Calculated properties

## LaRh₂Cu₄ in I4/mmm
r²SCAN results
bare conduction-electron plasma energy Ep: 3.36 eV
first (lowest) plasmon energy: 10.29 eV
−ε′/ε″ (633 nm): 0.20
solar-weighted absorptance of an optically thick sample: 39 %
visible light transmittance of a 10 nm film: 27 %
hyperbolic bandwidth: 0.00 eV